LaMoN3 (space group Pmc21), +1.6% uniaxial strain along [010], other dimensions held; DFT-r2SCAN; mean distance to the nearest neighbour 1.976 Å; shortest distance from Mo to its first shell of neighbours 1.790 Å; longest distance from Mo to its first shell of neighbours 2.014 Å
MgZn3O4 (space group P-4m2), on the lattice of CdZn3O4; DFT-r2SCAN; mean distance to the nearest neighbour 2.023 Å; mean distance from the Mg site to its 4 nearest neighbours 2.021 Å
La3AuGa2 (space group P4/mmm), -2.25% biaxial strain in the (001) plane, other dimensions held; DFT-r2SCAN; mean distance to the nearest neighbour 3.210 Å; shortest distance from Ga to its first shell of neighbours 3.197 Å; longest distance from Ga to its first shell of neighbours 3.247 Å
Na4BaSb2 (space group R-3m), on the lattice of Na4BaAs2; DFT-HSE06; mean distance to the nearest neighbour 3.040 Å; mean distance from the Sb site to its 10 nearest neighbours 3.223 Å